Calculated properties

Compound  Space group  Case  Theory  Result
CuAl3P2Se2  P-4m2  +1% biaxial strain in the (001) plane  DFT (PBEsol)  total energy per atom referenced to zero strain 1.331 meV per atom; mean in-plane stress σ_∥ (positive = tensile) 1.014 GPa
lithium niobite (LiNbO2)  -  +1% biaxial strain in the (10-10) plane  PET-OMat-S+D3(BJ) (machine-learned potential)  total energy per atom referenced to zero strain 2.089 meV per atom; mean in-plane stress σ_∥ (positive = tensile) 3.448 GPa
rutile germania  -  +4.5% shear strain between [001] and [100]  DFT (r2SCAN)  total energy per atom referenced to zero strain 9.381 meV per atom; stress in shear 7.090 GPa
LuScAs2O8  I-4m2  +4.5% shear strain between [001] and [100]  DFT (r2SCAN)  total energy per atom referenced to zero strain 6.055 meV per atom; stress in shear 3.562 GPa
InGa2BAs4  R3m, No. 160  -2.4% biaxial strain in the (0001) plane, other dimensions held  PET-MAD-S 1.6 (machine-learned potential)  total energy per atom referenced to zero strain 13.18 meV per atom; mean in-plane stress σ_∥ (positive = tensile) -4.269 GPa
rocksalt magnesium oxide  -  +3% shear strain between [001] and [110]  AM05  total energy per atom referenced to zero strain 3.847 meV per atom; stress in shear 4.378 GPa
CdHfN2  R-3m, No. 166  +1.6% biaxial strain in the (0001) plane  WC  total energy per atom referenced to zero strain 8.502 meV per atom; mean in-plane stress σ_∥ (positive = tensile) 6.637 GPa
KRb3Ag4Se4  I4mm, No. 107  +5.4% shear strain between [001] and [110]  DFT (r2SCAN)  total energy per atom referenced to zero strain 2.460 meV per atom; stress in shear 0.523 GPa